Computed values

PBEsol on HSE06 geometries predicts that Zr substituting for Hf next to Sr substituting for Hf (Zr(Hf)–Sr(Hf)) in m-HfO2 (charge -1, spin 1/2, about C1 symmetry, nucleus: Hf with 7 O at 2.03 to 2.28 Å, 3.89 Å from the atom with the most spin) has an atomic spin population (Voronoi partitioning) of 0.008 electrons. r2SCAN on HSE06 geometries predicts that a Ga vacancy defect next to Si substituting for Ga (Vac(Ga)–Si(Ga)) in cubic GaP (charge +1, spin 3/2, about Cs symmetry, nucleus: P with 1 Si at 2.26 Å and 2 Ga at 2.40 Å, 3.87 Å from the atom with the most spin) (remark: the ground state is unsure) has an atomic spin population (Voronoi partitioning) of 0.264 electrons. PBEsol on HSE06 geometries predicts that the H interstitial next to W substituting for Hf (H(i)–W(Hf)) in ordered Hf0.5Zr0.5O2 (Pc) (polar orthorhombic phase, Hf and Zr in alternate (001) planes, charge 0, spin 1/2, about C1 symmetry, nucleus: Hf with 7 O at 2.04 to 2.28 Å, 3.82 Å from the atom with the most spin) has an atomic spin population (Voronoi partitioning) of 0.005 electrons. PBEsol on HSE06 geometries gives Si substituting for Ga next to N substituting for As (Si(Ga)–N(As)) in zincblende GaAs (charge 0, spin 1/2, about Cs symmetry, nucleus: Ga with 4 As at 2.45 to 2.48 Å, 6.7 Å from the atom with the most spin, mean of 2 alike) (remark: this charge is never the stable one; probably depends on the cell's size) an atomic spin population (Voronoi partitioning) of 0.012 electrons. HSE06 gives the F interstitial next to P substituting for Si (F(i)–P(Si)) in 4H-SiC (P6_3mc) (4H polytype, charge +1, spin 1/2, on the quasi-cubic site of Si, about C1 symmetry, nucleus: P with 4 C at 1.77 to 1.84 Å, part of the defect, 1.77 Å from the atom with the most spin) (remark: this charge is never the stable one) an atomic spin population (Voronoi partitioning) of 0.010 electrons, an integrated s spin density inside the atomic PAW sphere of -0.002 electrons, an atomic p spin population ρp (PAW sphere) of -0.013 electrons and a Nd↑ − Nd↓ in the atom's PAW sphere of 0.017 electrons. r2SCAN on HSE06 geometries predicts that the Li interstitial next to a Si vacancy (Li(i)–Vac(Si)) in diamond cubic Si (charge +1, spin 1, about C3v symmetry, nucleus: Si with 4 Si at 2.35 to 2.36 Å, 5.78 Å from the atom with the most spin, mean of 6 alike) has an atomic spin population (Voronoi partitioning) of 0.016 electrons. PBEsol on HSE06 geometries predicts that Sc substituting for Zr next to N substituting for O (Sc(Zr)–N(O)) in baddeleyite (ZrO2) (charge -1, spin 1/2, on the O site with 4 Zr at a mean 2.21 Å, about C1 symmetry, nucleus: Zr with 6 O at 2.09 to 2.25 Å and 1 N at 2.21 Å, 2.21 Å from the atom with the most spin) (remark: this charge is never the stable one) has an atomic spin population (Voronoi partitioning) of -0.007 electrons. DD-PBE0 on HSE06 geometries predicts that Sc substituting for Al next to S substituting for N (Sc(Al)–S(N)) in 2H-AlN (charge 0, spin 1/2, about Cs symmetry, nucleus: Al with 4 N at 1.84 to 1.91 Å, 3.1 Å from the atom with the most spin, mean of 2 alike) has an atomic spin population (Voronoi partitioning) of 0.035 electrons. DD-PBE0 on HSE06 geometries gives Cr substituting for Sn (Cr(Sn)) in tetragonal rutile SnO2 (charge 0, spin 1, about D2h symmetry, nucleus: Sn with 6 O at 2.05 to 2.11 Å, 3.68 Å from the atom with the most spin, mean of 4 alike) an atomic spin population (Voronoi partitioning) of 0.002 electrons.